According to r2SCAN, a Ga atom (bonded to 4 O at 1.81 to 1.88 Å) (the higher in coupling of 2 such) in amorphous gallium-zinc oxide (1:1 Ga:Zn) (pristine, quenched model 5) (remark: such values missed their lab check; a learned potential made the glass) has a ⁷¹Ga QCC (C_Q) of 15.2 MHz and an EFG asymmetry parameter η of 0.57. According to HSE06 on r2SCAN geometries, a Ga atom (bonded to 4 O; 2.81 Å from the defect) at an O vacancy (charge +2; the missing O was bonded to 3 In; nearest metals In at 2.7 Å, In at 2.7 Å, Ga at 2.8 Å, In at 2.9 Å and In at 3.2 Å) in amorphous indium-gallium oxide (1:1 In:Ga) (remark: such values missed their lab check; a learned potential made the glass) has a ⁷¹Ga QCC (C_Q) of -17.3 MHz. At the HSE06 on r2SCAN geometries level, a Ga atom (bonded to 4 O; 3.41 Å from the defect) at interstitial H (charge +1; as a hydroxyl; nearest metals Ga at 2.4 Å, Ga at 2.6 Å, In at 2.7 Å, Ga at 2.8 Å and Ga at 3.0 Å) in non-crystalline In–Ga–Zn oxide with [In]:[Ga]:[Zn] = 2:3:1 (remark: such values missed their lab check; a learned potential made the glass) shows a ⁷¹Ga QCC (C_Q) of -20.6 MHz. At the HSE06 on r2SCAN geometries level, a Ga atom (bonded to 4 O; 3.85 Å from the defect) at an O vacancy (charge +2; the missing O was bonded to 2 In, 1 Ga and 1 Zn; nearest metals Zn at 2.0 Å, Ga at 2.5 Å, In at 2.6 Å, In at 2.7 Å and Ga at 2.8 Å) in amorphous In-Ga-Zn oxide (In:Ga:Zn = 2:1:2) (remark: such values missed their lab check; a learned potential made the glass) shows a ⁷¹Ga QCC (C_Q) of 19.5 MHz. At the HSE06 on r2SCAN geometries level, a Ga atom (bonded to 4 O; 3.60 Å from the defect) at an O vacancy with one H 2.4 Å away (charge -1; as H on metal; the missing O was bonded to 1 Ga and 3 Zn; the metals nearest to the vacant site are Zn at 1.6 Å, Ga at 1.8 Å, Zn at 2.0 Å, Zn at 2.5 Å and Zn at 3.5 Å) in amorphous Ga-Zn oxide (Ga:Zn = 1:2) (remark: such values missed their lab check; a learned potential made the glass; metals trap two of the electrons, and in HSE06 such forms are almost never as stable as charge +1) shows a ⁷¹Ga QCC (C_Q) of 13.0 MHz. At the HSE06 on r2SCAN geometries level, a Ga atom (bonded to 4 O at 1.80 to 1.88 Å) in amorphous In-Ga oxide (In:Ga = 2:1) (defect-free, quenched sample 3) (remark: such values missed their lab check; a learned potential made the glass) shows a ⁷¹Ga QCC (C_Q) of 22.9 MHz. At the LAK on r2SCAN geometries level, a Ga atom (bonded to 4 O; 2.37 Å from the defect) at interstitial H (charge -1; as a hydroxyl; nearest metals Ga at 2.4 Å, Ga at 2.5 Å, Ga at 2.6 Å, Ga at 3.0 Å and In at 3.1 Å) in non-crystalline In–Ga–Zn oxide with [In]:[Ga]:[Zn] = 1:4:1 (remark: such values missed their lab check; a learned potential made the glass; metals trap two of the electrons, and in HSE06 such forms are almost never as stable as charge +1) shows a ⁷¹Ga QCC (C_Q) of 9.0 MHz. According to r2SCAN, a Ga atom (bonded to 4 O; to 5 O without the defect; 2.44 Å from the defect) at an O vacancy holding one H (charge +1; as H on metal; the missing O was bonded to 1 Ga and 2 Zn; nearest metals Zn at 1.7 Å, Zn at 1.9 Å, Ga at 2.4 Å, Zn at 2.8 Å and Zn at 2.8 Å) in amorphous gallium-zinc oxide (1:5 Ga:Zn) (remark: such values missed their lab check; a learned potential made the glass) has a ⁷¹Ga QCC (C_Q) of 18.2 MHz and an EFG asymmetry parameter η of 0.41. According to HSE06 on r2SCAN geometries, a Ga atom (neighbours O at 1.86, 1.88 and 1.92 Å; H at 1.57 Å; nearest metal Zn at 2.85 Å; 1.57 Å from the defect) at an O vacancy holding two H (charge 0; as two H on metals; the missing O was bonded to 2 Ga and 2 Zn; nearest metals Zn at 1.9 Å, Ga at 2.0 Å, Ga at 2.1 Å, Zn at 2.4 Å and Zn at 3.4 Å) in amorphous In-Ga-Zn oxide (In:Ga:Zn = 1:3:2) (remark: such values missed their lab check; a learned potential made the glass) has a ⁷¹Ga QCC (C_Q) of 23.2 MHz and an EFG asymmetry parameter η of 0.84. According to HSE06 on r2SCAN geometries, a Ga atom (bonded to 4 O at 1.85 to 1.89 Å) in amorphous gallium-zinc oxide (5:1 Ga:Zn) (pristine, quenched model 6) (remark: such values missed their lab check; a learned potential made the glass; the sign means little, as η is near 1) has a ⁷¹Ga QCC (C_Q) of -16.1 MHz. At the r2SCAN level, a Ga atom (bonded to 4 O; 2.44 Å from the defect) at interstitial H (charge -1; as a hydroxyl; nearest metals Ga at 2.4 Å, Ga at 2.5 Å, Ga at 2.6 Å, Ga at 2.6 Å and Ga at 2.9 Å) in amorphous Ga2O3 (remark: such values missed their lab check; a learned potential made the glass; metals trap two of the electrons; includes a lasting rearrangement of the glass) shows a ⁷¹Ga QCC (C_Q) of -16.7 MHz and an EFG asymmetry parameter η of 0.83. According to HSE06 on r2SCAN geometries, a Ga atom (bonded to 4 O at 1.83 to 1.95 Å) in amorphous In-Ga-Zn oxide (In:Ga:Zn = 3:2:1) (defect-free, quenched sample 8) (remark: such values missed their lab check; a learned potential made the glass) has a ⁷¹Ga QCC (C_Q) of 24.7 MHz. At the HSE06 on r2SCAN geometries level, a Ga atom (bonded to 5 O at 1.85 to 2.00 Å) in non-crystalline In–Ga–Zn oxide with [In]:[Ga]:[Zn] = 3:1:1 (pristine, quenched model 7) (remark: such values missed their lab check; a learned potential made the glass) shows a ⁷¹Ga QCC (C_Q) of -25.5 MHz. At the r2SCAN level, a Ga atom (bonded to 4 O; 3.52 Å from the defect) at an O vacancy (charge +2; the missing O was bonded to 1 In and 2 Ga; nearest metals Ga at 2.1 Å, Ga at 2.3 Å, In at 3.2 Å, In at 3.4 Å and Ga at 3.5 Å) in non-crystalline In–Ga–Zn oxide with [In]:[Ga]:[Zn] = 1:2:1 (remark: such values missed their lab check; a learned potential made the glass; the structure isn't a minimum in HSE06; includes a lasting rearrangement of the glass) shows a ⁷¹Ga QCC (C_Q) of 25.8 MHz and an EFG asymmetry parameter η of 0.40. At the LAK on r2SCAN geometries level, a Ga atom (bonded to 4 O; 3.83 Å from the defect) at an O vacancy with one H 4.2 Å away (charge -1; as H on metal; the missing O was bonded to 4 Zn; the metals nearest to the vacant site are Zn at 1.5 Å, Zn at 1.7 Å, In at 2.1 Å, Zn at 2.7 Å and Zn at 3.3 Å) in non-crystalline In–Ga–Zn oxide with [In]:[Ga]:[Zn] = 1:1:4 (remark: such values missed their lab check; a learned potential made the glass; it may ionize in a larger cell; metals trap two of the electrons, and in HSE06 such forms are almost never as stable as charge +1) shows a ⁷¹Ga QCC (C_Q) of -14.4 MHz. According to LAK on r2SCAN geometries, a Ga atom (bonded to 4 O; to 5 O without the defect; 3.49 Å from the defect) at an O vacancy (charge +2; the missing O was bonded to 2 Ga and 1 Zn; nearest metals Zn at 1.8 Å, Ga at 2.1 Å, Ga at 2.6 Å, Zn at 3.0 Å and Ga at 3.3 Å) in amorphous Ga-Zn oxide (Ga:Zn = 2:1) (remark: such values missed their lab check; a learned potential made the glass; the sign means little, as η is near 1) has a ⁷¹Ga QCC (C_Q) of -16.2 MHz.